- Zr3NiGe2Si2 (Pmm2): BEEF-vdW volume per atom 17.4 Å3/atom
- Mn2W7 (P-3m1): optPBE-vdW volume per atom 15.3 Å3/atom
- Sb2Se2Te (R-3m), at 1 GPa: rVV10 (remark: doubtful: the gap is so narrow that the bands may be crossed or inverted) calculated bandgap energy 0.08 eV
- AlB2-type BaGa2: MGGAC electronic DOS in a window of about ±0.2 eV centered on the Fermi energy 0.525 states/eV per atom, mean Fermi velocity ⟨vF⟩ 3.154 10⁵ m/s
- CaRuIn (Pnma): PBEsol frequency of the lowest Γ-point optical mode (negative values denote imaginary frequencies) 55.40 1/cm
- In2Al3PAs4 (Imm2), under biaxial strain of +3% in the (001) plane: PBEsol E(ε) − E(0) 12.17 meV/atom, avg. in-plane stress (+ = tension) 2.602 GPa
- BaPbMnO4 (Fmm2), constrained to the BaCaMnO4 lattice: r²SCAN mean nearest-neighbor separation 2.083 Å, avg. NN distance at the Pb site (9 neighbors) 2.644 Å
- ZrAgSn (I4/mmm), on the lattice of ZrAgGe: r²SCAN electronic DOS in a window of about ±0.2 eV centered on the Fermi energy 0.265 states/eV per atom